Computed values

Calculations on InSe (space group Pnnm, orthorhombic) with PET-MAD-S 1.6 (machine-learned potential) yield an average volume per atom of 27.6 Å3/atom. Calculations on InAl4P3Bi2 (space group R3m) with PET-OMAD-S (machine-learned potential) yield an average volume per atom of 25.5 Å3/atom.